First-principles data

Mn3InC (space group Pm-3m)
functional: MACE-MPA-0 (machine-learned potential)
isotropic shear modulus μ (Hill approximation): 81.26 GPa
Young's modulus (Voigt–Reuss–Hill average): 204.5 GPa
second-order elastic constant C11: 246.1 GPa
second-order elastic constant C12: 88.53 GPa
second-order elastic constant C44: 82.96 GPa
polycrystalline Poisson's ratio ν (Hill average): 0.258